DFT results

Within DFT (LDA), a neutral Sn-on-S antisite (next to 5 Pb) in Pb3SnS4 (Amm2) (24-atom cell, from the pure elements) (remark: doubtful: it includes the strain energy of another functional's geometry) is found to have a formation energy E_f of 3.05 eV.

Within BLYP, Cs₂TeCl₄Br₂ (I4/mmm, tetragonal) is found to have a theoretical E_gap of 2.42 eV.

Pd₃NiSi₄ (Pm, monoclinic) was studied in PET-OMat-S (machine-learned potential), where its polycrystalline shear modulus in the Voigt-Reuss-Hill approximation equals 54.95 GPa, its Hill-averaged Young's modulus equals 146.6 GPa, its highest phonon frequency at q = 0 for the cell used in the calculation equals 388.1 cm^-1, its ν_H equals 0.334, its isotropic aggregate V_P equals 5.568 km/s and its transverse elastic wave velocity in the polycrystal equals 2.782 km/s.

Within DFT-PBEsol, the (112̄0) face of Y₄PdCu₂Zn (R3̄m, rhombohedral) (9.8 Å thick film) is found to have an electronic density of states near the Fermi level (within about 0.2 eV) of 0.857 states/eV per atom.

Within DFT-r2SCAN, Nb6WRh (Pm-3) is found to have a lattice parameter a of 5.181 Å.

Within vdW-DF-cx, the neutral point defect Bᵢ in B2 CaPd (calcium-rich, 32 atoms/cell) (remark: doubtful: it includes the strain energy of another functional's geometry) is found to have a formation energy E_f of 1.39 eV.

Within optB86b-vdW, the (110) surface of KBr3 (P-1) (10.9 Å film) is found to have a CBM depth below vacuum of 4.64 eV.

ordered CuAl₀.₅Ga₀.₅SeTe (C2, monoclinic) was studied in DFT-r2SCAN, where its K_0 equals 62 GPa.

The (110) face of Ta₅W₃ (P4/mmm, tetragonal) (6.8 Å thick film) was studied in DFT-HSE06, where its work function φ equals 4.87 eV.

A (101̄0)-oriented film of BaO (slab thickness of about 8 Å) was studied in HISS+SOC, where its theoretical E_gap equals 3.07 eV.

Within DFT-HSE06, FeRhCo₂N (P2/m, monoclinic) is found to have an electronic density of states near the Fermi level (within about 0.4 eV) of 0.267 states/eV per atom, a spin polarization near the Fermi level of -68.43 % and a maximum spin magnetic moment on a single atom of 3.284 μ_B.

Within DFT-PBEsol, Eu substituting for Sr in SrSi2 (R-3m) (1 in 8) is found to have a substitutional energy of -0.32 eV.

The neutral point defect V_{Zn} (site 4 of 4) in MgCdZn₄Te₆ (P1, triclinic) (36-atom host supercell, chemical potentials taken from the elemental phases) was studied in DFT-r2SCAN, where its formation energy E_f equals 2.83 eV.

Ti₂PSe₂ (R3̄m, rhombohedral) was studied in r2SCAN+rVV10, where its electronic density of states near the Fermi level (within about 0.2 eV) equals 0.398 states/eV per atom.

The point defect Y_{Mg} in wurtzite MgTe (1/24 substitution) was studied in DFT-PBEsol (remark: doubtful: the moment doesn't fit the electron count, so bands are partly filled on this k-mesh), where its net magnetic moment of the simulation cell (spin only) equals 0.750 μ_B and its maximum spin magnetic moment on a single atom equals 0.270 μ_B.

URhGa (P-62m) was studied in DFT-PBEsol, where its electronic density of states near the Fermi level (within about 0.4 eV) equals 1.669 states/eV per atom, its spin polarization near the Fermi level equals 53.48 % and its maximum spin magnetic moment on a single atom equals 1.544 μ_B.

The (100) face of CrP (I4₁md, tetragonal) (9.0 Å thick film) was studied in DFT-r2SCAN (remark: doubtful: it includes the strain energy of another functional's geometry), where its surface formation energy equals 1.94 J/m2.

The neutral point defect W_{Mo} in ordered W₀.₅Mo₀.₅Si₀.₅Ge₁.₅ (Amm2, orthorhombic) (36-atom supercell) was studied in DFT-HSE06, where its electronic density of states near the Fermi level (within about 0.4 eV) equals 0.112 states/eV per atom.

The point defect Ba_{Fr} in Fr₂HCl (R3̄m, rhombohedral) (1/14 substitution) was studied in DSH, where its theoretical largest eigenvalue gap in the neighborhood of the Fermi level equals 3.874 eV and its maximum spin magnetic moment on a single atom equals 0.012 μ_B.

The (112̄0) face of Sc₂InS (R3m, rhombohedral) (5.3 Å thick film) was studied in DFT-r2SCAN, where its electronic density of states near the Fermi level (within about 0.2 eV) equals 0.750 states/eV per atom.

The point defect B_{C} (next to 2 Ti and 4 Zr) in ZrTi₂C₃ (I4/mmm, tetragonal) (1/15 substitution) was studied in BEEF-vdW, where its electronic density of states near the Fermi level (within about 0.4 eV) equals 0.177 states/eV per atom.

Within vdW-DF2, the neutral point defect Tlᵢ in K₂TlAsCl₆ (R3, rhombohedral) (30-atom host supercell, chemical potentials taken from the elemental phases) (remark: doubtful: it includes the strain energy of another functional's geometry) is found to have a formation energy E_f of 0.51 eV.

Within SevenNet-0 (machine-learned potential), the (101̄0) face of MnAl₆Si₂ (P6̄2m, hexagonal) (11.8 Å thick film) is found to have a surface formation energy of 0.55 J/m2.

Y₆Ir₃CoNi₂Zn₃ (Imm2, orthorhombic) was studied in PET-OMat-S (machine-learned potential), where its polycrystalline shear modulus in the Voigt-Reuss-Hill approximation equals 33.52 GPa, its Hill-averaged Young's modulus equals 90.44 GPa, its highest phonon frequency at q = 0 for the cell used in the calculation equals 198.8 cm^-1, its energy relative to the composition-weighted average of Y₂IrCoZn and Y₂IrNiZn in their Imm2 forms equals -0.970 meV per atom, its ν_H equals 0.349 and its isotropic aggregate V_P equals 4.140 km/s.